{"formula": "C8H15B9O2Ru", "sg": "P2_1", "xc": "r²SCAN+rVV10", "hole mass (along b) [m_e]": 10}
{"formula": "MnTcCl6", "sg": "C2", "xc": "r²SCAN+U+rVV10", "hole mass (along b) [m_e]": 11, "hole mass (along a) [m_e]": 12}
{"formula": "Ca8Zn4Ge5Si3O28", "sg": "P1", "xc": "DFT (r2SCAN)", "hole mass (at 8° from [01−1]) [m_e]": 4.2, "hole mass (at 13° from [1−1−1]) [m_e]": 11, "hole mass (at 15° from a) [m_e]": 14}
{"formula": "LiCaMnF6", "sg": "C2/c", "xc": "r²SCAN+U", "hole mass (along b) [m_e]": 10, "hole mass (at 5° from [10−1]) [m_e]": 12}
{"formula": "Cl4Cs2I2V", "sg": "Immm", "xc": "r²SCAN+U+rVV10", "hole mass (along c) [m_e]": 0.98, "hole mass (along a) [m_e]": 2.2, "hole mass (along b) [m_e]": 2.3}
{"formula": "CuCo2O4", "sg": "I41/amd", "xc": "r²SCAN+U", "hole mass (in the ab plane) [m_e]": 2.8, "hole mass (along c) [m_e]": 7.4}
{"formula": "manganese niobium chloride (MnNbCl6)", "sg": "C2/c", "xc": "r²SCAN+U+rVV10", "hole mass (along [10−1]) [m_e]": 3.4, "hole mass (along b) [m_e]": 10, "hole mass (at 29° from the normal to the bc plane) [m_e]": 38}
{"formula": "lithium lead ruthenium chloride (Li2PbRuCl8)", "sg": "P-1", "xc": "r²SCAN+rVV10", "hole mass (along c) [m_e]": 1.5, "hole mass (at 6° from the normal to the ac plane) [m_e]": 40}
{"formula": "lead manganese bromide (Pb2MnBr6)", "sg": "C2/m", "xc": "r²SCAN+U+rVV10", "hole mass (along b) [m_e]": 2.4, "hole mass (along c) [m_e]": 9.5, "hole mass (normal to the bc plane) [m_e]": 14}
{"formula": "calcium gallium nitride (Ca3GaN3)", "sg": "R3m", "xc": "DFT (r2SCAN)", "hole mass (in the ab plane) [m_e]": 7.3, "hole mass (along c) [m_e]": 2.7}
{"formula": "copper manganese oxide (CuMnO2)", "sg": "C2/m", "xc": "r²SCAN+U", "hole mass (along b) [m_e]": 1.2, "hole mass (at 26° from the normal to the ab plane) [m_e]": 2.9, "hole mass (at 26° from a) [m_e]": 5.4}
{"formula": "KAlP2S6", "sg": "Fdd2", "xc": "r²SCAN+rVV10", "hole mass (along c) [m_e]": 1.9, "hole mass (along b) [m_e]": 3.1, "hole mass (along a) [m_e]": 5.7}
{"formula": "LaYO2Br2", "sg": "P4mm", "xc": "r²SCAN+rVV10", "hole mass (in the ab plane) [m_e]": 2.2, "hole mass (along c) [m_e]": 1.6}
{"formula": "KFe(HPO3)2", "sg": "P63mc", "xc": "r²SCAN+U", "hole mass (in the ab plane) [m_e]": 1.4}
{"formula": "zirconium tantalum vanadium oxide (ZrTaVO6)", "sg": "P4_2nm", "xc": "r²SCAN+U", "hole mass (in the ab plane) [m_e]": 13, "hole mass (along c) [m_e]": 30}
{"formula": "cobalt manganese oxide (CoMn3O8)", "sg": "P6_3mc", "xc": "r²SCAN+U", "hole mass (in the ab plane) [m_e]": 5.7, "hole mass (along c) [m_e]": 9.6}
{"formula": "Ca3Sn2Si4O14", "sg": "C2/c", "xc": "DFT (r2SCAN)", "hole mass (along c) [m_e]": 5.0, "hole mass (along b) [m_e]": 24}
{"formula": "potassium magnesium rhodium chloride (KMgRhCl6)", "sg": "P312", "xc": "r²SCAN+rVV10", "hole mass (in the ab plane) [m_e]": 11, "hole mass (along c) [m_e]": 8.2}
{"formula": "gamma-magnesium hydride", "sg": "Pbcn", "xc": "DFT (r2SCAN)", "hole mass (along a) [m_e]": 0.92, "hole mass (along b) [m_e]": 1.0, "hole mass (along c) [m_e]": 2.1}
{"formula": "AcIN2Np", "sg": "P2_1/m", "xc": "r²SCAN+rVV10", "hole mass (along b) [m_e]": 1.8, "hole mass (along c) [m_e]": 16}
{"formula": "diindium pentatelluride", "sg": "C2/m", "xc": "r²SCAN+rVV10", "hole mass (along b) [m_e]": 0.21, "hole mass (at 24° from c) [m_e]": 0.49, "hole mass (at 24° from the normal to the bc plane) [m_e]": 1.8}
{"formula": "lithium beryllium aluminum sulfide (LiBe2AlS4)", "sg": "I-42m", "xc": "DFT (r2SCAN)", "hole mass (in the ab plane) [m_e]": 0.92, "hole mass (along c) [m_e]": 1.3}
{"formula": "cesium lead cadmium chloride (Cs3PbCd2Cl9)", "sg": "P-3m1", "xc": "r²SCAN+rVV10", "hole mass (in the ab plane) [m_e]": 0.72, "hole mass (along c) [m_e]": 0.82}
{"formula": "GeMoO6Sc", "sg": "P4_2nm", "xc": "r²SCAN+U", "hole mass (in the ab plane) [m_e]": 9.0, "hole mass (along c) [m_e]": 4.3}